Computed values

Ag2VPO6 in C2/m, +2% biaxial strain in the (100) plane, other dimensions held | PBEsol | hole effective mass m_h* harmonically averaged over directions 2.437 m0 | strain energy 5.704 meV/atom | average in-plane stress (tensile positive) 4.044 GPa
orthorhombic Li3BrI2 in No. 44 | PBEsol | mean atomic volume 29 Å^3/atom
orthorhombic Mn3FeZn2Al2 in No. 69 | r2SCAN | net magnetic moment μ 1.4 μB per atom
tetragonal Ba6SnSiO2 in No. 123 | r2SCAN | formation energy from the elements -1.5 eV/atom
rhombohedral Sn2GeS6 in No. 148 | HSE06 | computed minimum direct energy gap 2.202 eV
monoclinic MgAl2Se2S2 in No. 5 | WC | hole effective mass m_h* harmonically averaged over directions 1.225 m0
orthorhombic Ta3SnSi in No. 65 | PET-OMat-S (machine-learned potential) (remark: without LO-TO splitting) | highest optical phonon frequency at Γ 424 cm-1
In4Ga2AlP7 in R3m | SCAN+rVV10 | hole effective mass m_h* harmonically averaged over directions 0.215 m0